Simulation summary

According to a mean-field microkinetic model on r2SCAN+rVV10//rev-vdW-DF2 (worse than guessing on published processes), Rh(CH2CHCH2)(CO)2/Al(CH3)3/H2 thermal ALD of RhAl (dosed in that order) on Al/Rh-terminated RhAl(110) (doses: 10 Pa for 2 s then 100 Pa for 10 s then 100 Pa for 10 s, with 5 s purges) (remark: this model missed its lab check; the model has no sink for the precursor's carbon, so any that stays limits growth; self-limited growth, off the film's composition; not yet steady) has a net Al growth per cycle (100 °C) of 0.00 atoms/nm² and a net Rh growth per cycle (100 °C) of 0.75 atoms/nm².

At the a mean-field microkinetic model on r2SCAN+rVV10//rev-vdW-DF2 (worse than guessing on published processes) level, thermal ALD of IrAl on Al/Ir-terminated IrAl(110) from IrF6, then AlCl3, then H2 (doses: 10 Pa for 2 s then 100 Pa for 10 s then 100 Pa for 10 s, with 5 s purges) (remark: this model missed its lab check; saturation is unsure, as dense layers rebuild the surface; no growth of IrAl, with solid AlF3 favoured; that may be false, as this functional puts deposition too far uphill; not yet steady) shows a net Al growth per cycle (100 °C) of 0.00 atoms/nm² and a net Ir growth per cycle (100 °C) of 0.0082 atoms/nm².

At the a mean-field microkinetic model on rev-vdW-DF2 (worse than guessing on published processes) level, thermal ALD of NiAl on Al/Ni-terminated NiAl(110) from NiCp(NO), then Al(CH3CH(CH2)CH3)3 (doses: 10 Pa for 2 s then 100 Pa for 10 s, with 5 s purges) (remark: this model missed its lab check; the model has no sink for the precursor's carbon, so any that stays limits growth; no growth of NiAl, with solid C favoured; that may be false, as this functional puts deposition too far uphill) shows a net Al growth per cycle (100 °C) of 0.00 atoms/nm² and a net Ni growth per cycle (100 °C) of 0.00 atoms/nm².

According to a mean-field microkinetic model on rev-vdW-DF2 (worse than guessing on published processes), thermal atomic layer deposition of TiAl on the Al-terminated (110) surface of γ-TiAl with a TiCl4/AlCl3/H2 pulse sequence (doses: 10 Pa for 2 s then 100 Pa for 10 s then 100 Pa for 10 s, with 5 s purges) (remark: this model missed its lab check; saturation is unsure, as dense layers rebuild the surface; etching; that may be false, as this functional puts deposition too far uphill; the amount may depend on the film's assumed reach) has a net Al growth per cycle (300 °C) of -5.2 atoms/nm², a net Ti growth per cycle (300 °C) of -5.2 atoms/nm², a net Al growth per cycle (400 °C) of -7.5 atoms/nm² and a net Ti growth per cycle (400 °C) of -7.5 atoms/nm².

At the a mean-field microkinetic model on RPBE//rev-vdW-DF2 (worse than guessing on published processes) level, thermal ALD of Al3Sc on Al/Sc-terminated Al3Sc(111) from Sc(MeCp)3, then Al(C2H5)3 (doses: 10 Pa for 2 s then 100 Pa for 10 s, with 5 s purges) (remark: this model missed its lab check; growth from the precursor alone may be false; the precursor already loosens a ligand as it lands; the model has no sink for the precursor's carbon, so any that stays limits growth; no growth of Al3Sc; that may be false, as this functional puts deposition too far uphill) shows a net Al growth per cycle (100 °C) of 0.00 atoms/nm², a net Sc growth per cycle (100 °C) of 0.00 atoms/nm², a net Al growth per cycle (200 °C) of 0.00 atoms/nm² and a net Sc growth per cycle (200 °C) of 0.00 atoms/nm².

At the a mean-field microkinetic model on r2SCAN+rVV10//rev-vdW-DF2 (worse than guessing on published processes) level, the Co(acac)3/Al(CH3)3 thermal ALD process for CoAl on Al/Co-terminated CoAl(110) (doses: 10 Pa for 2 s then 100 Pa for 10 s, with 5 s purges, acac: acetylacetonate) (remark: this model missed its lab check; the model has no sink for the precursor's carbon, so any that stays limits growth; the slab's lower magnetic state isn't used; no growth of CoAl, with solid C favoured; that may be false, as this functional puts deposition too far uphill) shows a net Al growth per cycle (100 °C) of 0.00 atoms/nm², a net Co growth per cycle (100 °C) of 0.00 atoms/nm², a net Al growth per cycle (200 °C) of 0.00 atoms/nm², a net Co growth per cycle (200 °C) of 0.00 atoms/nm², a net Al growth per cycle (300 °C) of 0.00 atoms/nm² and a net Co growth per cycle (300 °C) of 0.00 atoms/nm².

At the a mean-field microkinetic model on r2SCAN+rVV10//rev-vdW-DF2 (worse than guessing on published processes) level, thermal ALD of Al3Ti on Al-terminated Al3Ti(110) from Ti(CH3CH(CH3)O)4, then AlI3, then H2 (doses: 10 Pa for 2 s then 100 Pa for 10 s then 100 Pa for 10 s, with 5 s purges) (remark: this model missed its lab check; the model has no sink for the precursor's carbon, so any that stays limits growth; saturation is unsure, as dense layers rebuild the surface; no growth of Al3Ti, with solid Al2O3 favoured; that may be false, as this functional puts deposition too far uphill) shows a net Al growth per cycle (300 °C) of 0.00 atoms/nm² and a net Ti growth per cycle (300 °C) of 0.00 atoms/nm².

According to a mean-field microkinetic model on rev-vdW-DF2 (worse than guessing on published processes), thermal ALD of Al3Ta on Al-terminated Al3Ta(110) from Ta((CH3)3CN)(N(CH3)2)3, then Al(CH3)3, then H2 (doses: 10 Pa for 2 s then 100 Pa for 10 s then 100 Pa for 10 s, with 5 s purges) (remark: this model missed its lab check; growth from the precursor alone may be false; the model has no sink for the precursor's carbon, so any that stays limits growth; the cycles deposit an excess of the co-reactant's metal, with solid C favoured; the co-reactant alone keeps depositing its own metal) has a net Al growth per cycle (400 °C) of 3.6 atoms/nm² and a net Ta growth per cycle (400 °C) of 0.00 atoms/nm².